Within HSE06 hybrid DFT, InGaAl5P7 (R3m, rhombohedral) (under biaxial strain of +2% in the (0001) plane) is found to have a mean electron mass of 0.34 electron masses. Na2H4InO4Cl (P4/nmm, tetragonal) was studied in DFT (PBEsol), where its lowest optical phonon at the zone centre (negative if imaginary) equals 53.64 cm⁻¹, its mean electronic relative permittivity equals 2.611, its long-wavelength refractive index (mean over directions) equals 1.616 and its birefringence (extraordinary less ordinary index) equals -0.027. Within PET-OMat-S (machine-learned potential), Al2Mo2AgCu3 (P4mm, tetragonal) is found to have a lowest optical phonon at the zone centre (negative if imaginary) of 61.29 cm⁻¹. Within DFT-LDA, Hf3Zr2MnGaSb2 (Amm2) (spins ferromagnetic) is found to have a density of states within about 0.4 eV of the Fermi level of 0.645 states/eV per atom, a spin polarisation near the Fermi level of 10.23 % and a largest spin moment on one atom of 3.446 μB. Ta6CrMo5 (Immm) was studied in HSE12, where its density of states within about 0.4 eV of the Fermi level equals 0.655 states/eV per atom. Ca2Au4GaGe3 (P-4m2, tetragonal) was studied in PBEsol+SOC, where its density of states within about 0.2 eV of the Fermi level equals 0.399 states/eV per atom. Cu6MoO8 (Pm-3) was studied in DFT (PBEsol), where its density of states within about 0.4 eV of the Fermi level equals 0.722 states/eV per atom. Within DFT (PBEsol), TiPtNi2Si4 (Pm, monoclinic) (under uniaxial strain of -2% in the [001] direction) is found to have a volume of 13.5 Å³ per atom.